Q: What does PET-OMAD-S (machine-learned potential) give for fluorite-type PtAl2 [Fm-3m]?
A: The lowest q = 0 optical phonon frequency ν_opt (minus sign if imaginary) is 239.6 cm⁻¹.

Task: estimate the DFT (PBEsol) result for Mo₂Hf [Fd3̄m].
Answer: lowest q = 0 optical phonon frequency ν_opt (minus sign if imaginary) 140.7 cm⁻¹

Task: estimate the DFT-LDA result for K2Ca2AsBi [P4mm].
Answer: lowest q = 0 optical phonon frequency ν_opt (minus sign if imaginary) 42.30 cm⁻¹

Q: What does PET-OMat-S (machine-learned potential) give for CdPbSeTe [R3m] (+1.6% uniaxial strain along [0001])?
A: The lowest q = 0 optical phonon frequency ν_opt (minus sign if imaginary) is 43.23 cm⁻¹.

Task: estimate the MACE-MPA-0 (machine-learned potential) result for SnNbSr₂O₆ [P4/m].
Answer: lowest q = 0 optical phonon frequency ν_opt (minus sign if imaginary) 24.49 cm⁻¹

Task: estimate the PET-OMat-S+D3(BJ) (machine-learned potential) result for CdCl2-type NiCl₂ (-1% biaxial strain in the (0001) plane).
Answer: lowest q = 0 optical phonon frequency ν_opt (minus sign if imaginary) 171.3 cm⁻¹

Q: What does PET-OMat-S (machine-learned potential) give for InAgSSe [R3m]?
A: The lowest q = 0 optical phonon frequency ν_opt (minus sign if imaginary) is 62.28 cm⁻¹.

Q: What does SevenNet-l3i5 (machine-learned potential) give for AlTiCe₂O₆ [P4/mmm]?
A: The lowest q = 0 optical phonon frequency ν_opt (minus sign if imaginary) is -130.7 cm⁻¹.

Task: estimate the PET-MAD-S 1.6 (machine-learned potential) result for PbK₂ClF₆ [Fm3̄m].
Answer: lowest q = 0 optical phonon frequency ν_opt (minus sign if imaginary) -110.1 cm⁻¹

Q: What does PBE+D3(BJ) give for zinc blende InP [F4̄3m] (+3% biaxial strain in the (001) plane)?
A: The lowest q = 0 optical phonon frequency ν_opt (minus sign if imaginary) is 281.2 cm⁻¹.

Task: estimate the RPBE result for CdMgSe₂ [R3m] (on the lattice of MgZnSe2).
Answer: lowest q = 0 optical phonon frequency ν_opt (minus sign if imaginary) 35.33 cm⁻¹

Task: estimate the DFT (PBEsol) result for GaSbP₂ [P4̄m2] (on the lattice of GaAlP2).
Answer: lowest q = 0 optical phonon frequency ν_opt (minus sign if imaginary) -97.35 cm⁻¹

Q: What does DFT (PBE) give for Zn2SSe [R3m]?
A: The lowest q = 0 optical phonon frequency ν_opt (minus sign if imaginary) is 47.32 cm⁻¹.

Task: estimate the GFN1-xTB (tight binding) result for rock salt TiC (+3% biaxial strain in the (111) plane).
Answer: lowest q = 0 optical phonon frequency ν_opt (minus sign if imaginary) 326.8 cm⁻¹

Task: estimate the BLYP result for TiGeO₄ [F4̄3m] (at 4.5 GPa).
Answer: lowest q = 0 optical phonon frequency ν_opt (minus sign if imaginary) -142.7 cm⁻¹

Q: What does DFT (PBE) give for SrPbTi2O6 [I4mm]?
A: The lowest q = 0 optical phonon frequency ν_opt (minus sign if imaginary) is 74.93 cm⁻¹, the orientationally averaged electronic relative permittivity εr,∞ is 6.281, the n∞ (orientational average) is 2.506 and the birefringence Δn (ne − no) is -0.149.
In the lab, Pb0.5Sr0.5TiO3 (alloy) shows a refractive index of 2.27 (film, at 532 nm).

Q: What does EAM (force field) give for Pd₂CoFe₉ [P4/mmm]?
A: The lowest q = 0 optical phonon frequency ν_opt (minus sign if imaginary) is 104.6 cm⁻¹.

Q: What does MACE-MPA-0 (machine-learned potential) give for Ge₃N₄ [I4̄3d] (on the lattice of Zr3N4)?
A: The lowest q = 0 optical phonon frequency ν_opt (minus sign if imaginary) is 139.8 cm⁻¹.

Q: What does GFN1-xTB (tight binding) give for BN [P-6m2] (+2% biaxial strain in the (0001) plane)?
A: The lowest q = 0 optical phonon frequency ν_opt (minus sign if imaginary) is 13.86 cm⁻¹.

Q: What does CHGNet 0.3.0 (machine-learned potential) give for TiMnO₃ [Imma] (remark: not the ground state)?
A: The lowest q = 0 optical phonon frequency ν_opt (minus sign if imaginary) is -86.16 cm⁻¹.

Q: What does PET-OMat-S (machine-learned potential) give for a two-dimensional crystal of ZrSe₂?
A: The lowest q = 0 optical phonon frequency ν_opt (minus sign if imaginary) is 76.22 cm⁻¹.

Task: estimate the BLYP result for LiScSTe [Pmm2].
Answer: lowest q = 0 optical phonon frequency ν_opt (minus sign if imaginary) 73.41 cm⁻¹

Task: estimate the DFT (PBE) result for Ga₂AgLi [Fm3̄m].
Answer: lowest q = 0 optical phonon frequency ν_opt (minus sign if imaginary) 113.1 cm⁻¹

Q: What does SevenNet-l3i5 (machine-learned potential) give for delafossite InCuO₂ [R3̄m] (-0.8% biaxial strain in the (11-20) plane)?
A: The lowest q = 0 optical phonon frequency ν_opt (minus sign if imaginary) is 120.1 cm⁻¹.

Task: estimate the PET-OMat-S (machine-learned potential) result for HgNi₂Si [P4/mmm].
Answer: lowest q = 0 optical phonon frequency ν_opt (minus sign if imaginary) 56.52 cm⁻¹

Q: What does DFT (PBEsol) give for TiSiO₄ [Cmmm]?
A: The lowest q = 0 optical phonon frequency ν_opt (minus sign if imaginary) is 86.65 cm⁻¹.

Task: estimate the PET-OMAD-S (machine-learned potential) result for WCdMg₂Se₆ [Imm2].
Answer: lowest q = 0 optical phonon frequency ν_opt (minus sign if imaginary) -33.67 cm⁻¹

Q: What does DFT (PBEsol) give for alpha-B (+3.6% shear strain between [1-100] and [0001])?
A: The lowest q = 0 optical phonon frequency ν_opt (minus sign if imaginary) is 487.6 cm⁻¹, the orientationally averaged electronic relative permittivity εr,∞ is 9.601 and the n∞ (orientational average) is 3.099.
In the lab, unstrained B (beta-rhombohedral, R-3m) shows an electronic permittivity of 8.4 (polycrystal, short-wavelength side of the 21 um absorption band). In the lab, unstrained B (phase not stated) shows a refractive index of 3.2 (at 1000 nm).

Q: What does PET-OMat-S (machine-learned potential) give for IrCo3GeSi3 [R3] (at 7.5 GPa)?
A: The lowest q = 0 optical phonon frequency ν_opt (minus sign if imaginary) is 125.8 cm⁻¹.

Task: estimate the PBE+D3 result for InAl₃Sb₂As₂ [Pmm2].
Answer: lowest q = 0 optical phonon frequency ν_opt (minus sign if imaginary) 52.90 cm⁻¹

Q: What does MACE-MPA-0+D3(BJ) (machine-learned potential) give for Sn₂ScKO₆ [Amm2]?
A: The lowest q = 0 optical phonon frequency ν_opt (minus sign if imaginary) is 51.44 cm⁻¹.

Q: What does DFT (PBEsol) give for In₂PAs [P4̄m2]?
A: The lowest q = 0 optical phonon frequency ν_opt (minus sign if imaginary) is 55.81 cm⁻¹.